r2SCAN shifted to the HSE06 gap gives Ca4SbAsO (space group I4mm) an ordinary index n_o at 589 nm (E ⊥ c) of 3.27 and a n_c(589 nm) of 2.94.
r2SCAN+rVV10 shifted to the HSE06 gap predicts that monoclinic C6H14CuO8 (space group P2_1/c) has a n (E ∥ b, λ = 589 nm) of 1.53, a principal refractive index at 589 nm (axis nearly normal to the ab plane) of 1.55 and a 589 nm refractive index along an indicatrix axis inclined at 6° to a of 1.62.